Computed values

r2SCAN+rVV10 run on RbBiZnSe3 in P21/m finished: quadrupole coupling size (Bi) = 86.7 MHz, highest NQR line (Bi) = 14.3 MHz, field gradient Vzz (Zn) = -2.00 ×10²¹ V/m², field gradient's asymmetry (Zn) = 0.53, quadrupole coupling size (Zn) = 5.89 MHz, highest NQR line (Zn) = 1.69 MHz
r²SCAN run on NbTcSi in P-62m finished: quadrupole coupling size (Tc) = 23.7 MHz, highest NQR line (Tc) = 3.94 MHz
r²SCAN run on Ru2CrGa in P4/mmm finished: quadrupole coupling size (Cr) = 7.76 MHz, highest NQR line (Cr) = 3.96 MHz, field gradient Vzz (Ga) = -2.20 ×10²¹ V/m², field gradient's asymmetry (Ga) = 0.07, quadrupole coupling size (Ga) = 9.08 MHz, highest NQR line (Ga) = 4.54 MHz
r²SCAN run on Cr2MnAl in P4mm finished: quadrupole coupling size (Al) = 2.14 MHz, highest NQR line (Al) = 0.643 MHz
r²SCAN run on LiBiBO3 in P-1 finished: quadrupole coupling size (Bi) = 1252 MHz, highest NQR line (Bi) = 207 MHz, field gradient Vzz (B) = 3.01 ×10²¹ V/m², field gradient's asymmetry (B) = 0.08, quadrupole coupling size (B) = 2.95 MHz, highest NQR line (B) = 1.48 MHz
r2SCAN+rVV10 run on RbCu2ICl2 in P2_1/m finished: quadrupole coupling size (Cu) = 14.1 MHz, highest NQR line (Cu) = 7.38 MHz, field gradient Vzz (I) = 31.6 ×10²¹ V/m², field gradient's asymmetry (I) = 0.27, quadrupole coupling size (I) = 526 MHz, highest NQR line (I) = 156 MHz
r²SCAN run on Ca8PdZn2 in C2/m finished: quadrupole coupling size (Zn) = 7.65 MHz, highest NQR line (Zn) = 2.20 MHz
r²SCAN run on Au7In2Ga2 in C2/m finished: quadrupole coupling size (Ga) = 39.6 MHz, highest NQR line (Ga) = 19.8 MHz
r²SCAN run on SrCu4SbP2 in P4/mmm finished: quadrupole coupling size (Cu) = 18.3 MHz, highest NQR line (Cu) = 9.16 MHz, field gradient Vzz (Sb) = -7.44 ×10²¹ V/m², field gradient's asymmetry (Sb) = 0.00, quadrupole coupling size (Sb) = 97.7 MHz, highest NQR line (Sb) = 29.3 MHz
r²SCAN run on NbNi2B4 in Immm finished: quadrupole coupling size (Ni) = 13.4 MHz, highest NQR line (Ni) = 7.47 MHz
r²SCAN run on LaMgNiAl in Cmc2_1 finished: quadrupole coupling size (Mg) = 5.22 MHz, highest NQR line (Mg) = 1.56 MHz, field gradient Vzz (Ni) = 9.76 ×10²¹ V/m², field gradient's asymmetry (Ni) = 0.25, quadrupole coupling size (Ni) = 38.2 MHz, highest NQR line (Ni) = 19.3 MHz
r2SCAN+U run on BaCa2CoF8 in P2/m finished: quadrupole coupling size (Ca) = 1.33 MHz, highest NQR line (Ca) = 0.266 MHz, field gradient Vzz (Co) = 6.15 ×10²¹ V/m², field gradient's asymmetry (Co) = 0.11, quadrupole coupling size (Co) = 62.4 MHz, highest NQR line (Co) = 13.4 MHz